With HISS, we obtain for self-trapped holes (a peroxide at charge +2) in amorphous In-Ga oxide (In:Ga = 1:1) (on atoms within a few Å of an O site at the top of the valence band, originally bonded to In at 2.04 Å, In at 2.10 Å, In at 2.11 Å) (remark: a learned potential made the glass; not checked against measurements, and a related check on crystals missed; a single hole may be bound too weakly; one site in one model) a transition level below conduction band (+2/+1) of 2.13 eV, a transition level below conduction band (+1/0) of 2.16 eV, a transition level above valence band (+2/+1) of 1.37 eV and a transition level above valence band (+1/0) of 1.35 eV.

With HISS, we obtain for a-InGaZnO (In:Ga:Zn = 5:1:6) with one O atom replaced by N (O site originally coordinated by Ga (1.84 Å) and two In (2.06 and 2.16 Å)) (remark: a learned potential made the glass; not checked against measurements, and a related check on crystals missed; a single hole may be bound too weakly; one site in one model) a transition level below conduction band (+1/0) of 1.71 eV, a transition level below conduction band (0/-1) of 1.00 eV, a transition level above valence band (+1/0) of 1.40 eV and a transition level above valence band (0/-1) of 2.11 eV.